DFT results

When substitutional Mn on the Ru site (MnRu) in cubic WRu12 (Im-3, no. 204) (1/24 substitution) is calculated with MACE-MPA-0 (machine-learned potential), the energy of substitution is -0.22 eV.
We ran r²SCAN+rVV10 on substitutional As on the O site (AsO) in delafossite silver aluminate (R-3m, no. 166) (1/14 substitution) and found that its energy of substitution is 7.69 eV.